Computed values

optB88-vdW//r²SCAN+rVV10 predicts that the reaction Ru(dmbd)(CO)3 → Ru(dmbd)(CO)2* + CO* (Ru(dmbd)(CO)3 = tricarbonyl(2,3-dimethylbutadiene)ruthenium) at a full inhibitor layer of acetylacetone (enol) (bound by Hacac → C5H7O2* + ½ H2; 2.5 per nm²) on bare Ru(0001) surface (1.57 nm² of surface per supercell) (remark: not checked against measurements; the inhibitors move aside, over an unknown barrier) has an adsorbed-product state energy with respect to the isolated reactants of -1.01 eV.